Computed values

## Cl-substituted cubic SrTiO3 (Pm-3m) ([Cl] = 2.1×10²¹ cm⁻³, 4.17% of O sites), neutral dopants on a regular lattice, r2SCAN cell of the dopant-free crystal, SOC off
TASK on r²SCAN geometries results
remark: the same calculation in HSE06 missed its lab check; forms that distort the whole host were lower; the Fermi level is uncertain
Fermi level position with respect to the valence band edge (EF − Ev): 3.020 eV